First-principles data

1. ordered Mg0.5Zn0.5O (No. 166), Au_{Zn}, biaxial ε∥ = -1.5% in (0001) ({111} in cubic indices), 12.5% Au: GGA-PBEsol net magnetic moment of the simulation cell (spin only) 1 μ_B, highest spin moment of any atom 0.460 μ_B